Computed values

| Crystal | Symmetry | System | Theory | Remark | Result | experiment |
|---|---|---|---|---|---|---|
| WGeSi | No. 12 | neutral silicon on the germanium site, 36-atom cell | DFT (r2SCAN) | - | mean outward shift of the defect site's first shell of neighbours -0.023 Å; largest shift of a host atom 0.028 Å | - |
| Sn2SSe | - | sheet | GLLB-SC | - | calculated band gap 1.54 eV | - |
| Fe2Co3PtNi2 | No. 47 | manganese substitutional on iron (next to 4 Co, 4 Ni and 4 Pt), 25% Mn | DFT-PBEsol | - | density of states within about 0.4 eV of the Fermi level 0.995 states/eV per atom; spin polarisation near the Fermi level -27.98 %; net spin moment of the cell 23.78 μB; largest spin moment on one atom 3.034 μB | - |
| ScAlO3 | Cm | - | DFT-PBEsol | - | calculated band gap 3.04 eV | - |
| rutile IrO2 | - | nitrogen substitutional on oxygen, 1 in 16 | DFT-PBE | - | density of states within about 0.4 eV of the Fermi level 0.442 states/eV per atom | - |
| PtPdSi2 | No. 31 | - | PET-MAD-S 1.6 (machine-learned potential) | - | shear modulus (Hill average) 73.23 GPa; Young's modulus (Hill average) 190.9 GPa; Poisson's ratio (Hill average) 0.304; longitudinal speed of sound in a polycrystal 5.105 km/s; transverse speed of sound in a polycrystal 2.711 km/s; elastic Debye temperature 366.5 K | - |
| ordered W0.5Mo0.5S1.25Se0.75 | No. 6 | neutral sulfur on the molybdenum site (next to 5 S and 1 Se), 24-atom cell | PBE+D3(BJ) | - | mean outward shift of the defect site's first shell of neighbours 0.025 Å; largest shift of a host atom 0.090 Å | - |
| Ga2AlAs3 | No. 44 | - | MACE-MPA-0 (machine-learned potential) | - | formation energy -0.40 eV/atom | - |
| (11-20) GeSiCSn surface | No. 156 | 5.6 Å film | RPBE | - | work function 4.77 eV | - |
| ordered W0.5Mo0.5STe | No. 187 | neutral tellurium on the sulfur site, 24-atom cell, from the pure elements | DFT (LDA) | doubtful: it includes the strain energy of another functional's geometry | formation energy 1.29 eV | - |
| In3GaN4 | Cm | (010) surface, 5.2 Å film | PBEsol+D3(BJ) | doubtful: it includes the strain energy of another functional's geometry | surface energy 1.87 J/m2 | - |
| Sr2HfSnO6 | No. 53 | - | MACE-MPA-0 (machine-learned potential) | - | highest zone-centre vibration of the computed cell 776.5 cm⁻¹ | - |
| (100) Ni3Sn surface | No. 59 | 4.2 Å film | DFT (r2SCAN) | - | work function 4.71 eV | - |
| Co2FeAl | Fm-3m | (110) surface, 6.0 Å film | WC | doubtful: it includes the strain energy of another functional's geometry | surface energy 2.79 J/m2 | - |
| Mg2ZnCd3O6 | No. 8 | - | DFT (r2SCAN) | - | mean distance from Zn to its 4 nearest neighbours 1.982 Å; mean distance from Cd to its 4 nearest neighbours 2.199 Å | - |
| TaSTe | No. 160 | 2D slab, 1 layer | revPBE | - | density of states within about 0.2 eV of the Fermi level 1.009 states/eV per atom | - |
| ordered Sn0.25Si0.75 | No. 160 | - | DFT (LDA) | - | calculated gap between filled and empty levels 0.178 eV | - |
| Sb3AlGa2P2As4 | No. 8 | - | MACE-MPA-0 (machine-learned potential) | - | bulk modulus 51 GPa | - |
| antifluorite Li2Se | - | iodine substitutional on selenium, 1 in 16 | PW91 | doubtful | net spin moment of the cell 0.149 μB; largest spin moment on one atom 0.001 μB | - |
| Ti4GaAlC2 | P-6m2 | neutral N interstitial, 32-atom cell, from the pure elements | DFT-PBEsol | doubtful: it includes the strain energy of another functional's geometry | formation energy -1.32 eV | - |
| (001) B1 ScN surface | - | 15.8 Å film | DFT-PBE | - | surface energy 1.18 J/m2 | - |
| rock-salt LaP | Fm-3m | (001) surface, 9.1 Å film | DFT-PBE | - | surface energy 0.60 J/m2 | - |
| (11-20) YAlO3 surface | No. 167 | 8.0 Å film | HSE06@PBE | - | electron affinity 2.17 eV | - |
| Hf3InN4 | No. 221 | neutral hafnium on the indium site, 32-atom cell, from the pure elements | PET-OMat-S (machine-learned potential) | - | formation energy -4.94 eV | - |
| (010) LaAu surface | No. 63 | 5.7 Å film | DFT-PBE | - | density of states within about 0.2 eV of the Fermi level 1.025 states/eV per atom | - |
| BN | F-43m | (110) surface, 7.7 Å film | HSE06@PBE | - | calculated band gap 3.91 eV | bulk BN (cubic, F-43m): band gap 6.36 eV (indirect) |
| ZrTiHf4S12 | - | 2D slab | DFT (LDA) | - | electron affinity 5.70 eV | - |
| ordered In0.5Al0.5N | No. 156 | neutral vacant aluminum site, 36-atom cell, from the pure elements | DFT (LDA) | doubtful: it includes the strain energy of another functional's geometry | formation energy 8.97 eV | - |
| AgPt | No. 123 | - | DFT (r2SCAN) | doubtful: the cell and its end members may not have kept one structure | energy of mixing from Pt and Ag in the Fm-3m structure 21.34 meV/atom | - |
| CoCr2O4 spinel | - | neutral chromium on the cobalt site, 28-atom cell, from the pure elements | DFT (r2SCAN) | doubtful: it includes the strain energy of another functional's geometry | formation energy -3.70 eV | - |
| ordered AlP0.75As0.25 | No. 38 | - | DFT-PBEsol | - | volume 21.1 Å³/atom | - |
| GaS | - | neutral vacant sulfur site in a sheet, 36-atom cell, Ga-rich | MACE-MPA-0 (machine-learned potential) | - | formation energy 1.25 eV | - |